Simulation summary

compound, space group, system, method, remark, result
bixbyite In2O3, Ia-3, "K substituting for In, Wyckoff 8a site, 6-fold coordinated by O, mean neighbour distance 2.18 Å", DD-RSH-CAM, the host's gap may be too wide, ε(+/−) − E_v 2.01 eV; E_c − ε(+/−) 1.67 eV
GaAlSb2, P-4m2, "Mo on Ga's site, an ordered alloy", r2SCAN+rVV10 with HSE06 band edges, "spin-orbit coupling matters here, and is left out; less sure for a partly filled d or f shell", ε(+/0) − E_v 0.65 eV; E_c − ε(+/0) 0.45 eV
cubic GaAs, -, "Zn substituting for Ga next to an As-on-Ga antisite defect, ground-state structure at each charge state q", DD-r2SCAN, -, ε(0/−) − E_v 1.06 eV; pressure coefficient of the (0/-1) transition level relative to the valence band maximum 23 meV/GPa; pressure derivative of the (0/-1) level depth below the conduction-band minimum 91 meV/GPa
B-Nb2O5, C2/c, "Se on O's site, on the 8f site with 2 Nb neighbours at a mean 1.94 Å", r2SCAN with HSE06 band edges, a charge may not be stable; the host's gap is unsure, ε(5+/4+) − E_v 2.35 eV; E_c − ε(5+/4+) 1.71 eV
HfZrO4, P21, "Ag in an interstitial position, alloy with ordered site occupancies", DD-RSH-CAM, a lower state may be missing; the carriers may be the host's own; less sure for a partly filled d or f shell; this method missed its lab check, ε(3+/2+) − E_v 1.26 eV; E_c − ε(3+/2+) 5.47 eV; ε(2+/+) − E_v 1.85 eV; E_c − ε(2+/+) 4.87 eV; ε(+/−) − E_v 5.08 eV; E_c − ε(+/−) 1.64 eV
wurtzite BeO, P63mc, Fe in an interstitial position, DD-RSH-CAM, a lower state may be missing; less sure for a partly filled d or f shell; the host's gap may be too wide; the guest may have taken a host atom's site; this method missed its lab check, ε(3+/2+) − E_v 3.45 eV; E_c − ε(3+/2+) 8.21 eV; ε(2+/+) − E_v 6.47 eV; E_c − ε(2+/+) 5.19 eV; ε(+/0) − E_v 8.37 eV; E_c − ε(+/0) 3.30 eV
zincblende ZnSe, F-43m, K substituting for Zn, HSE06, a charge may not be stable; the host's gap may be too narrow; not checked against measurements, ε(+/0) − E_v 0.45 eV; E_c − ε(+/0) 1.97 eV; ε(0/−) − E_v 0.60 eV; E_c − ε(0/−) 1.82 eV
4H-SiC, -, "P substituting for Si next to a C-on-Si antisite defect, both on k sites of Si, spin moment 0 μB in charge state +1 and 1 μB in charge state 0", HSE06, one charge is never the lowest (negative U), ε(+/0) − E_v 3.00 eV; E_c − ε(+/0) 0.14 eV
antimonselite (Sb2Se3), -, "Br substituting for Se, substitutional on Wyckoff letter c (multiplicity 4), antimony coordination number 3, mean neighbour distance 2.76 Å", HSE06, a lower state may be missing; this method missed its lab check, ε(+/−) − E_v 1.25 eV; E_c − ε(+/−) 0.19 eV
zincblende ZnS, F-43m, "N substituting for S, total spin moment of 0 μB in the +1 charge state and 1 μB in the 0 charge state", DD-r2SCAN, it has rearranged away from the named sites, ε(+/0) − E_v 0.10 eV; E_c − ε(+/0) 3.84 eV
Ga3AlP4, P-43m, "F in an interstitial position, alloy with ordered site occupancies", HSE06, a lower state may be missing; this method missed its lab check, ε(+/−) − E_v 0.50 eV; E_c − ε(+/−) 1.79 eV
zincblende CdS, F-43m, Re substituting for Cd, HSE06, "spin-orbit coupling matters here, and is left out; less sure for a partly filled d or f shell", ε(3+/2+) − E_v 0.51 eV; E_c − ε(3+/2+) 1.59 eV; ε(2+/+) − E_v 1.01 eV; E_c − ε(2+/+) 1.09 eV; ε(+/0) − E_v 1.98 eV; E_c − ε(+/0) 0.13 eV
luzonite-type Ga3AlAs4, -, "Cr substituting for Al, alloy with ordered site occupancies", r2SCAN with HSE06 band edges, less sure for a partly filled d or f shell; a charge may not be stable; this method missed its lab check, ε(−/2−) − E_v 1.57 eV; E_c − ε(−/2−) 0.10 eV
Zn4SeS3, P-43m, "Zr substituting for Zn, alloy with ordered site occupancies", DD-RSH-CAM, less sure for a partly filled d or f shell; a charge may not be stable, ε(0/−) − E_v 3.67 eV; E_c − ε(0/−) 0.04 eV
rhombohedral Bi2Se3, R-3m, "C on Se's site, on the 6c site with 3 Bi neighbours at a mean 2.85 Å", G0W0 from r2SCAN + r2SCAN+rVV10 relaxation energies, "spin-orbit coupling matters here, and is left out; a charge may not be stable; not converged with the cell's size; not checked against measurements", ε(−/2−) − E_v 0.58 eV
MgZn7Se8, F-43m, "Ti in an interstitial position, alloy with ordered site occupancies", r2SCAN with HSE06 band edges, a lower state may be missing; less sure for a partly filled d or f shell; the host's gap may be too narrow, ε(2+/+) − E_v 1.49 eV; E_c − ε(2+/+) 1.01 eV
an extra W atom in amorphous GeS2, -, mean over cells' lowest sites, PBEsol on r2SCAN geometries, not checked against measurements; a learned potential made the glass; the guest binds to a flaw of the glass in some cells; charge or spin leaves the guest in some cells; an electronic state is unsure, ε(+/0) − E_v 0.08 eV
C, Fd-3m, "Be on C's site next to Sn on C's site, in its lowest form at each charge", r²SCAN, one charge would lose its carrier to a band, ε(0/−) − E_v 4.37 eV; pressure coefficient of the (0/-1) transition level relative to the valence band maximum 13 meV/GPa; pressure derivative of the (0/-1) level depth below the conduction-band minimum -8 meV/GPa
diamond cubic Si, Fd-3m, "Li in an interstitial position next to a substitutional Au atom, total spin moment of 3 μB in the +1 charge state and 2 μB in the 0 charge state", DD-r2SCAN, the spin is unsure, ε(+/0) − E_v 0.25 eV; E_c − ε(+/0) 0.90 eV
A-La2O3, -, "N substituting for O, μ_tot(q = +7) = 0 μB, μ_tot(q = +6) = 1 μB, q = +6 in a metastable atomic configuration", HSE06, it has rearranged away from the named sites; one charge is never the lowest (negative U); an unsure charge correction, ε(7+/6+) − E_v 3.70 eV; E_c − ε(7+/6+) 1.54 eV
monoclinic HfO2, -, "N substituting for O next to In substituting for Hf, ground-state structure at each charge state q", HSE06, not checked against measurements, ε(4+/3+) − E_v 0.73 eV; pressure coefficient of the (+4/+3) transition level relative to the valence band maximum -28 meV/GPa; pressure derivative of the (+4/+3) level depth below the conduction-band minimum 28 meV/GPa
Fe_Mo–V_Se complex in free-standing monolayer 2H-MoSe2, -, -, r2SCAN+rVV10 with spin–orbit coupling, such values missed their lab check, "ε(−/2−) − E_v 1.93 eV; E_c − ε(−/2−) -0.47 eV; Fermi-level position of the -1/-2 charge-state transition, with the vacuum level as zero -3.55 eV"
cubic SrTiO3, Pm-3m, Ag in an interstitial position, DD-RSH-CAM, a lower state may be missing; less sure for a partly filled d or f shell; this method missed its lab check, ε(3+/2+) − E_v 1.46 eV; E_c − ε(3+/2+) 2.81 eV; ε(2+/+) − E_v 2.11 eV; E_c − ε(2+/+) 2.16 eV
cubic GaP, -, "Ag substituting for Ga, total spin moment of 3 μB in the +1 charge state and 2 μB in the 0 charge state", HSE06, the spin is unsure, ε(+/0) − E_v 0.02 eV; E_c − ε(+/0) 2.24 eV